{"formula": "NbMoSe2Te2", "sg": "P-6m2", "xc": "PBE+D3(BJ)", "density ρ [g/cm³]": 7.469, "average nearest-neighbor distance [Å]": 2.663, "cell length a [Å]": 3.395, "c-axis lattice parameter [Å]": 13.40, "mean distance between the niobium site and the 6 closest atoms [Å]": 2.773}
{"formula": "BaHfGeCl", "sg": "R3m, no. 160", "xc": "GGA-PBE", "density ρ [g/cm³]": 6.428, "average nearest-neighbor distance [Å]": 2.876, "cell length a [Å]": 4.161, "c-axis lattice parameter [Å]": 21.91, "mean distance between the germanium site and the 3 closest atoms [Å]": 2.676}